First-principles data

VCO$_{3}$ (#167), transition: Curie
functional: r2SCAN+U fit to orders, Monte Carlo
T$_{C}$ (energy-mapping method): 11 K

Re$_{2}$Nb$_{2}$N$_{3}$ (#194)
functional: DFT (PBE)
atomic volume: 11.2 Å³ per atom

C$_{6}$H$_{12}$PON$_{3}$ (#160)
functional: r2SCAN+D4
crystal density: 1.60 g cm⁻³
decomposition energy (negative if stable): 229 meV atom⁻¹

thallium iron trichloride (#15)
functional: r2SCAN+U+rVV10
maximum on-site magnetic moment: 3.58 Bohr magnetons
magnetic polarization J: 0.00 T
energy of the lowest non-ferromagnetic order relative to the ferromagnetic state: -2 meV per magnetic atom

V2CoB6 (P6/mmm)
functional: DFT (PBE)
crystal density: 5.45 g cm⁻³
decomposition energy (negative if stable): 70 meV atom⁻¹
cohesive energy: 6.44 eV atom⁻¹
DOS at the Fermi level: 0.26 per eV per atom

Sc$_{3}$CNCl$_{2}$ (#160)
functional: r2SCAN+rVV10
calculated energy band gap: 0.71 eV

KCsTe (#61)
functional: DFT (r2SCAN)
atomic volume: 45.3 Å³ per atom

TcWNa$_{2}$O$_{6}$ (#2)
functional: DFT (r2SCAN)
atomic volume: 12.3 Å³ per atom

NbCsB$_{2}$O$_{6}$ (#31)
functional: r2SCAN+rVV10
bulk modulus K: 56 GPa

TiOTe (#129)
functional: r2SCAN+rVV10
crystal density: 5.97 g cm⁻³
cohesive energy: 5.42 eV atom⁻¹
DOS at the Fermi level: 0.418 per eV per atom

Al$_{3}$O$_{6}$B (#2)
functional: hybrid DFT (HSE06)
net magnetization: 0.00 μ_B/atom

Mn$_{4}$Cu$_{3}$LaO$_{12}$ (#2)
functional: DFT (r2SCAN)
atomic volume: 9.8 Å³ per atom

Cs3Fe2W9O30 (Cm)
functional: r2SCAN+U
remark: the magnetic order is undecided
net magnetization: 0.16 μ_B/atom

cadmium cyanamide (#166)
functional: r2SCANh
calculated smallest valence-to-conduction band separation at the same k-point: 3.52 eV
crystal density: 4.81 g cm⁻³
decomposition energy (negative if stable): -11 meV atom⁻¹

NiBe5C (P4/mmm)
functional: DFT (PBE)
crystal density: 3.54 g cm⁻³
decomposition energy (negative if stable): 82 meV atom⁻¹
cohesive energy: 4.66 eV atom⁻¹
DOS at the Fermi level: 0.10 per eV per atom

CsLiZnS2 (P222)
functional: r2SCAN+rVV10
calculated energy band gap: 3.28 eV